According to DD-PBE0, F on O's site in amorphous In-Ga-Zn oxide (In:Ga:Zn = 10:1:1) (at an O site originally bonded to Zn at 2.03 Å, In at 2.13 Å, In at 2.16 Å, In at 2.37 Å) (remark: a learned potential made the glass; not checked against measurements; one site in one model; includes a lasting rearrangement of the glass) has a Fermi level, counted upwards from the conduction band minimum, at which the ion takes two electrons and parts into a neutral O vacancy and a distant ion (charge +1) of 0.34 eV. At the r2SCAN level, F on O's site in amorphous InGaZnO4 (cooled at 270 K/ps) (mean over sites) (remark: a learned potential made the glass; not checked against measurements; the sites that gave a value needn't be typical) shows a Fermi level, counted upwards from the conduction band minimum, at which the ion takes two electrons and parts into a neutral O vacancy and a distant ion (charge +1) of 0.70 eV. According to r2SCAN, F on O's site in amorphous In-Zn oxide (In:Zn = 2:1) (at an O site originally bonded to In at 2.09 Å, In at 2.22 Å, In at 2.25 Å, Zn at 2.47 Å) (remark: a learned potential made the glass; not checked against measurements; one site in one model; includes a lasting rearrangement of the glass) has a Fermi level, counted upwards from the conduction band minimum, at which the ion takes two electrons and parts into a neutral O vacancy and a distant ion (charge +1) of 0.83 eV. According to HISS, Cl on O's site in amorphous In-Ga-Zn oxide (In:Ga:Zn = 3:2:1) (at an O site originally bonded to Ga at 1.89 Å, Zn at 1.94 Å, In at 2.18 Å, In at 2.49 Å) (remark: a learned potential made the glass; not checked against measurements; one site in one model; includes a lasting rearrangement of the glass) has a Fermi level, counted upwards from the conduction band minimum, at which the ion takes two electrons and parts into a neutral O vacancy and a distant ion (charge +1) of 0.43 eV. According to HSE06, one F atom replacing one O atom in amorphous In-Ga oxide (In:Ga atomic ratio 1:5) (average over 6 substitutional sites, each replaced O with 3 neighbouring Ga atoms) (remark: a learned potential made the glass; not checked against measurements) has a Fermi level, counted upwards from the conduction band minimum, at which the ion takes two electrons and parts into a neutral O vacancy and a distant ion (charge +1) of 0.34 eV. At the HISS level, one Cl atom replacing one O atom in amorphous In-Zn oxide (In:Zn atomic ratio 5:1) (at the oxygen site whose three bonds to indium measured 2.04, 2.07 and 2.11 Å before defect formation) (remark: a learned potential made the glass; not checked against measurements; one site in one model; it settled at another place or with other bonds) shows a Fermi level, counted upwards from the conduction band minimum, at which the ion takes two electrons and parts into a neutral O vacancy and a distant ion (charge +1) of 0.63 eV. According to HSE06 (relaxed in HSE06), the Cl_O defect in a-In-Ga-Zn-O with a cation ratio of In:Ga:Zn = 1:4:1 (O site, originally CN = 3 with r(O–Ga) = 1.83, 1.87 Å and r(O–In) = 2.25 Å) (remark: a learned potential made the glass; not checked against measurements; one site in one model) has a Fermi level, counted upwards from the conduction band minimum, at which the ion takes two electrons and parts into a neutral O vacancy and a distant ion (charge +1) of 0.06 eV. According to HSE06 (relaxed in HSE06), Cl on O's site in amorphous Ga-Zn oxide (Ga:Zn = 1:5) (at an O site originally bonded to Zn at 1.96 Å, Zn at 2.00 Å, Zn at 2.02 Å, Zn at 2.03 Å) (remark: a learned potential made the glass; not checked against measurements; one site in one model) has a Fermi level, counted upwards from the conduction band minimum, at which the ion takes two electrons and parts into a neutral O vacancy and a distant ion (charge +1) of 0.42 eV. At the HSE06 (relaxed in HSE06) level, the Cl_O defect in a-In-Ga-Zn-O with a cation ratio of In:Ga:Zn = 2:1:1 (O site originally coordinated by four In atoms at 2.10, 2.17, 2.19 and 2.38 Å) (remark: a learned potential made the glass; not checked against measurements; one site in one model; may include the glass's own relaxation) shows a Fermi level, counted upwards from the conduction band minimum, at which the ion takes two electrons and parts into a neutral O vacancy and a distant ion (charge +1) of 0.68 eV. According to HSE06, fluorine incorporated in place of oxygen in the amorphous Ga$_2$O$_3$ network (at the oxygen site whose three bonds to gallium measured 1.90, 1.90 and 1.98 Å before defect formation) (remark: a learned potential made the glass; not checked against measurements; one site in one model) has a Fermi level, counted upwards from the conduction band minimum, at which the ion takes two electrons and parts into a neutral O vacancy and a distant ion (charge +1) of 0.10 eV. At the HSE06 level, the Cl_O defect in a-In-Ga-Zn-O with a cation ratio of In:Ga:Zn = 1:1:4 (O site, originally CN = 3 with r(O–Ga) = 1.85, 1.85 Å and r(O–Zn) = 1.92 Å) (remark: a learned potential made the glass; not checked against measurements; one site in one model) shows a Fermi level, counted upwards from the conduction band minimum, at which the ion takes two electrons and parts into a neutral O vacancy and a distant ion (charge +1) of 0.14 eV. At the r2SCAN level, the Cl_O defect in a-In-Ga-Zn-O with a cation ratio of In:Ga:Zn = 4:2:3 (at the oxygen site whose three bonds to indium measured 2.07, 2.10 and 2.17 Å before defect formation) (remark: a learned potential made the glass; not checked against measurements; one site in one model) shows a Fermi level, counted upwards from the conduction band minimum, at which the ion takes two electrons and parts into a neutral O vacancy and a distant ion (charge +1) of 0.98 eV.